{"compound": "Ta₂Mo (110) surface", "space_group": "I4/mmm", "system": "4.5 Å thick", "method": "PBEsol", "remark": "doubtful", "density of states within about 0.2 eV of the Fermi energy [states/eV per atom]": 1.274}
{"compound": "RuIrPd (112̄0) surface", "space_group": "P3m1", "system": "8.1 Å thick", "method": "HSE06", "calculated bandgap [eV]": 0.00}
{"compound": "Hf₂Zr₂N₃", "space_group": "P1̄", "system": "C replacing N (next to 2 Hf and 4 Zr), 1 in every 12 substituted", "method": "HISS", "density of states within about 0.4 eV of the Fermi energy [states/eV per atom]": 0.302}
{"compound": "ordered Si₃.₅Ge₁.₅C₂", "space_group": "P1", "system": "P replacing C (site 1 of 4), 1 in every 8 substituted", "method": "PBEsol", "substitution energy [eV]": -0.02}
{"compound": "Zn₃S₂Te", "space_group": "Imm2", "system": "neutral vacancy on the Zn sublattice (next to 2 S and 2 Te), pure-element reservoirs, 30-atom supercell", "method": "PET-OMat-S (machine-learned potential)", "defect formation enthalpy ΔHf [eV]": 2.09}
{"compound": "MgSnP", "system": "(101̄1)-oriented film, ca. 8 Å thick, in the ordered crystal's own setting, outermost Sn sites occupied by Si", "method": "SCAN+rVV10", "calculated bandgap [eV]": 0.00}
{"compound": "ZrGe", "space_group": "Cmcm", "system": "(010) surface, 5.0 Å film", "method": "r2SCAN", "E_surf [J/m^2]": 1.34}
{"compound": "Ta4MnNb5Ni2", "space_group": "C2/m", "method": "r2SCAN", "formation enthalpy [eV per atom]": 0.08}
{"compound": "ordered Ge₃.₅Si₃.₅C", "space_group": "Cm", "system": "neutral vacancy on the Ge sublattice (site 3 of 7), pure-element reservoirs, 32-atom supercell", "method": "optB88-vdW", "remark": "doubtful: it includes the strain energy of another functional's geometry", "defect formation enthalpy ΔHf [eV]": 0.77}
{"compound": "Sc₃Ga₃Al₂N₈", "space_group": "P4̄", "system": "neutral Sc on the Ga site (site 2 of 2), 32 atoms/cell", "method": "r2SCAN", "average outward displacement of the defect's nearest neighbors [Å]": 0.089, "greatest distance moved by any host atom [Å]": 0.095}
{"compound": "HfRuFeGa (110) surface", "space_group": "F4̄3m", "system": "4.3 Å thick", "method": "HSE06", "remark": "doubtful: it includes the strain energy of another functional's geometry", "E_surf [J/m^2]": 1.38}
{"compound": "CaZrP", "space_group": "P4/nmm", "method": "PET-OMAD-S (machine-learned potential)", "volume [Å^3/atom]": 21.2}
{"compound": "TiMnSb (100) surface", "space_group": "P4/nmm", "system": "8.1 Å thick", "method": "r2SCAN", "remark": "doubtful: it includes the strain energy of another functional's geometry", "E_surf [J/m^2]": 1.22}
{"compound": "Hf₂ZrNbS₈", "space_group": "P3m1", "method": "HSE06+D3(BJ)", "density of states within about 0.4 eV of the Fermi energy [states/eV per atom]": 0.174}
{"compound": "Ca₅Bi₃", "space_group": "P6₃/mcm", "method": "LDA", "density of states within about 0.4 eV of the Fermi energy [states/eV per atom]": 0.321}
{"compound": "CaMgS₂", "system": "(001)-oriented film, ca. 8 Å thick, in the ordered crystal's own setting, outermost Mg sites occupied by Mn", "method": "HSE06", "EA [eV]": 2.03}